DFT results

Within DFT (PBEsol), the band of the Si-O stretch of OH bonded to Si (2 modes per cell) at the reacting site after the step Ge-O-H* + Hf(NMe2)4 → Ge-O-Hf(NMe2)3* + HNMe2 (earlier: GeCl4 binds at O-H and loses Cl as HCl, then H2O replaces the grafted group's Cl with OH, releasing HCl (three times)) on hydroxylated α-cristobalite SiO₂(101) (single silanols, 4.9 OH/nm²) (1.6 nm² supercell) (remark: not checked against measurements; the product may have lower forms; rough, from few k-points) is found to have an I_IR per cell (in-plane, x + y) of 240 km/mol.